DFT results

According to r2SCAN, the BaAs2O6 (110) surface (C2/c, #15) (top layer O, then Ba, from the bulk band edges) has an electron affinity of 2.66 eV.
According to HSE06, substitutional Si on the Al site (SiAl) in ordered AlSb0.25As0.75 (P-43m, #215) has a transition level above valence band (+1/0) of 1.33 eV and a transition level below conduction band (+1/0) of 0.03 eV.
According to r2SCAN, the MgB4 (101) surface (Pnma, #62) (top layer B, then Mg) has a surface energy of 2.10 J/m2.
At the r2SCAN level, HfZr5C6 (C2/m, #12) shows a calculated band gap with spin-orbit coupling of 0.00 eV.